Computed values

DFT (r2SCAN) gives Sn diffusion along the coincidence interface of Cu(111) with Ti-terminated TiN(111) (matched at 4:3 surface cells, rotated by 30°, TiN strained by -2.4% and -2.4%) (remark: this method missed its lab check; an idealized interface) an energy of the substitutional Sn above the most stable state of Sn there of 0.00 eV and an energy of the pair of substitutional Sn and a vacancy on Cu sites above the most stable state of Sn there of 0.37 eV.
transition-state theory with Eckart tunneling on PBE0-D3(BJ)//ωB97X-D3(BJ) (ωB97X-V for some structures) predicts that WH2(O)Cl2 + H2 → WH3(O)Cl + HCl (gas-phase protonolysis) (remark: the same calculation in ωB97M-V missed its lab check on rates) has a log10 of the rate constant in cm³ molecule⁻¹ s⁻¹ (100 °C, high-pressure limit) of -25.8, a log10 of the rate constant in cm³ molecule⁻¹ s⁻¹ (200 °C, high-pressure limit) of -22.9, a log10 of the rate constant in cm³ molecule⁻¹ s⁻¹ (300 °C, high-pressure limit) of -20.9 and a log10 of the rate constant in cm³ molecule⁻¹ s⁻¹ (400 °C, high-pressure limit) of -19.6.
DFT (r2SCAN) predicts that Si self-diffusion along the Σ5 (210)[001] symmetric tilt grain boundary in diamond-cubic Si (charge 0) (remark: not checked against measurements; not relaxed in its magnetic state) has an activation energy in the easiest direction minus the bulk's of -0.84 eV.
PBEsol on rescaled r2SCAN geometries (VASP) predicts that Li interstitial at the (111) coherent twin boundary in InP (indium phosphide) (F-43m) (rotation-type twin boundary, +1 charge state, with respect to its preferred bulk site on the energetically favored side of the polar interface) (remark: not checked against measurements; uncertain by about 0.005 eV from the potential step across the fault) has a site energy (3.0 Å from the fault's middle towards the anion face, beside 4 P) of 0.005 eV and a site energy (3.9 Å from the fault's middle towards the cation face, beside 4 P) of -0.005 eV.
r2SCAN with semicore states predicts that a Zn atom (bonded to 4 O at 1.87 to 2.01 Å) in amorphous oxide with a metal composition of In:Ga:Zn = 1:3:2 (non-defective cell, melt-quench realization 8) (remark: such values missed their lab check; a learned potential made the glass) has a quadrupole coupling C_Q of ⁶⁷Zn of -25.5 MHz.
r2SCAN-D4//ωB97X-D3(BJ) gives the reactant complex of the gas-phase protolysis Cu(iPr-amd) + H2O2 → Cu(OOH) + HiPr-amd (singlet; HiPr-amd: N,N'-diisopropylacetamidine, iPr-amd: N,N'-diisopropylacetamidinate) (remark: not checked against measurements) an enthalpy at 298 K relative to the separated reactants of -121.4 kJ/mol.
CCSD(T)//ωB97X-D3(BJ) gives the gas-phase dissociative electron attachment e⁻ + Se(OiPr)2 → Se(OiPr) + OiPr⁻ (remark: not checked against measurements) a thermochemical threshold energy at 0 K of 0.78 eV.
HSE06 on r2SCAN geometries predicts that an O atom (bonded to 4 Zn; 3.11 Å from the defect) at an O vacancy holding one H (charge -1; as H on metal; the missing O was bonded to 1 Ga and 2 Zn; nearest metals Ga at 1.8 Å, Zn at 1.9 Å, Zn at 2.5 Å, Ga at 2.9 Å and Zn at 3.4 Å) in amorphous In-Ga-Zn oxide (In:Ga:Zn = 1:3:6) (remark: such values missed their lab check; a learned potential made the glass; it may ionize in a larger cell; metals trap two of the electrons, and in HSE06 such forms are almost never as stable as charge +1) has a quadrupole coupling C_Q of ¹⁷O of -2.31 MHz.
RPBE//rev-vdW-DF2 gives CH3C on the Al-terminated (10-11) surface of Ni2Al3 (remark: the same calculation in rev-vdW-DF2 missed its lab check) a formation energy (against CH4(g) and H2(g)) of 1.52 eV.
r2SCAN-D4/SMD//B3LYP-D4 gives OH⁻-induced Si-H bond rupture in the SiH(GeH3)2-H cluster of SiGe, with N(CH3)4⁺, in water (3 additional explicit water molecules, 1 M preassociated etchant, associative pathway) (remark: this method missed its lab check; the change with temperature is unreliable; rough, as its top isn't a saddle) a log10 of the Eyring rate per bond in s⁻¹ (80 °C, 1 mol/L of preassociated etchant) of 1.8.
ωB97M-V//ωB97X-D3(BJ) predicts that the gas-phase dissociation IrCp(vtms)(CO) → IrCp(CO) + SiMe3(vinyl) (vtms: vinyltrimethylsilane) (remark: not checked against measurements; a ground state's spin is unsure) has a bond dissociation energy at 0 K of 2.70 eV.
ωB97M-V//ωB97X-D3(BJ) gives the gas-phase ion-pair formation e⁻ + Ni(NMe2)2 → Ni(NMe2)⁻ + NMe2⁺ (rearranged) + e⁻ (remark: not checked against measurements; a ground state's spin is unsure) a thermochemical threshold energy at 0 K of 7.78 eV.
r2SCAN with semicore states predicts that an O atom (bonded to 4 In at 2.11 to 2.24 Å) in amorphous-phase In2O3 (non-defective cell, melt-quench realization 7) (remark: such values missed their lab check; a learned potential made the glass) has a quadrupole coupling C_Q of ¹⁷O of -1.37 MHz.
DFT (r2SCAN) predicts that single layer Sn2SSe of SnS type (upper: Sn and S, lower: Sn and Se) (optimized from a polar starting geometry) (remark: not checked against measurements) has a lattice constant along the armchair axis of 4.587 Å, a lattice constant along the zigzag axis of 4.044 Å, a thickness between its outer atomic planes of 2.93 Å, a polar displacement of the metals along the armchair axis of 0.499 Å, an in-plane 2D polarization of 373 pC/m and an electrostatic potential step (vacuum above minus below) of 0.015 V.
PBE0-D3(BJ)//ωB97X-D3(BJ) gives the Ta(CH3O)4(HCHO) + CH4 abstraction channel of the gas-phase Ta(CH3O)5 + CH3 reaction (remark: the same calculation in ωB97M-V missed its lab check on activation energies) an activation enthalpy at 298 K (from separated reactants, doublet path) of 23.3 kJ/mol.
DD-PBE0 on HSE06 geometries predicts that Ni on Mg's site in MgO (Fm-3m) (charge -1, spin 1/2, about D2h symmetry, nucleus: O with 5 Mg at 1.99 to 2.09 Å and 1 Ni at 2.23 Å, 2.23 Å from the atom with the most spin, mean of 2 alike) has an isotropic ¹⁷O hyperfine coupling a of -9.53 MHz, an axial ¹⁷O hyperfine coupling b (A∥ = a + 2b) of -2.42 MHz, a quadrupole coupling eQVzz/h of ¹⁷O of -0.17 MHz and a net spin on the atom (in its Voronoi cell) of 0.006 electrons.
rev-vdW-DF2 gives the reaction SiI2N(C(CH3)(NCH(CH3)2))(CH(CH3)2)* → iPr-amd* + SiI2* on Co/Si-terminated CoSi2(110) (iPr-amd: N,N'-diisopropylacetamidinate) (remark: this method missed its lab check; further bonds break past the saddle) an activation barrier from the adsorbed reactant of 0.66 eV.
ωB97M-V/SMD//B3LYP-D4 predicts that the second transition state in the aqueous cleavage of the Sn-O bond of Sn(OH)3-OIn(OH)2(H2O) (a cluster model of an oxide of In, Ga, Zn or Sn, such as IGZO or ITO) by oxalic acid (3 further explicit waters, etchant at 1 mol/L, a path on which the metal first binds the new group; at this point: Sn-O breaks and H transfer) has a Sn-O Wiberg bond order (bond to the leaving group) of 0.06, an intrinsic atomic orbital charge on the central Sn of 1.96 e and an intrinsic atomic orbital charge on the leaving O of -0.87 e.
DFT (r2SCAN) gives a CuInP2S6-type AgBiP2S6 monolayer (with no polar displacement, on its own relaxed lattice) (remark: not checked against measurements; it has no polar well) an energy relative to the polar form of -0.02 meV per 10-atom cell.
HSE06 (relaxed in HSE06) gives F occupying the oxygen site in a-InGaZnO4 (remark: a learned potential made the glass; not checked against measurements) a standard deviation over sites of the reaction energy of filling the O vacancy (from ½F2, charge +2 when empty and +1 when filled, Fermi level at the conduction band minimum) of 0.40 eV.
RPBE//rev-vdW-DF2 predicts that the reaction IrCp(CO)2* + O* → Ir(CO)2* + cyclo[CH(O)CHCHCHCH]* on Ir(100) (remark: this method puts whole depositions too far uphill; an adsorbate's ring lies on the surface, and has nearly left its metal) has a reaction energy (each species adsorbed separately) of -0.06 eV.
binary-encounter-Bethe (BEB) theory on G0W0 levels//ωB97X-D3(BJ) predicts that gaseous Ti(vinyl)4 (name: tetravinyltitanium) (remark: not checked against measurements) has an electron-impact ionization rate coefficient (Maxwellian electrons, kT = 2 eV) of 9.7e-16 m³/s, an electron-impact ionization rate coefficient (Maxwellian electrons, kT = 3 eV) of 7.1e-15 m³/s, an electron-impact ionization rate coefficient (Maxwellian electrons, kT = 5 eV) of 4.2e-14 m³/s and an electron-impact ionization rate coefficient (Maxwellian electrons, kT = 10 eV) of 2e-13 m³/s.
LAK ΔSCF on r2SCAN geometries gives an O atom (neighbours Zn at 2.17 Å (which has 5 O), In at 2.27 Å (5 O), In at 2.28 Å (5 O), In at 2.30 Å (5 O), In at 2.31 Å (6 O); 2.33 Å from the defect) at an O vacancy (charge 0; the missing O was bonded to 3 In; nearest metals In at 1.7 Å, In at 2.3 Å, In at 2.5 Å, In at 3.0 Å and In at 3.2 Å) in indium zinc oxide (amorphous, 2 In per 1 Zn) (remark: not checked against measurements; a learned potential made the glass; the structure isn't a minimum in HSE06) a core-level O 1s binding-energy shift (relative to its element's mean in the defect-free film) of 0.32 eV.
harmonic transition-state theory on optB88-vdW//rev-vdW-DF2 gives the reaction Rh(hfac)(CO)2* → Rh(CO)2* + hfac* on Rh(211) precovered with 11.2 B per nm² (1.78 nm² cell, hfac: hexafluoroacetylacetonate) (remark: the same calculation in rev-vdW-DF2 missed its lab check on clean surfaces' barriers; the surface itself rearranges; DFT didn't follow the whole path; may be too fast, as any rise to the separated fragments isn't counted) a log10 of the forward rate constant in s⁻¹ (200 °C) of 4.7, a log10 of the forward rate constant in s⁻¹ (300 °C) of 6.2, a log10 of the forward rate constant in s⁻¹ (400 °C) of 7.3 and a log10 of the reaction probability per collision from the gas (300 °C) of 0.0.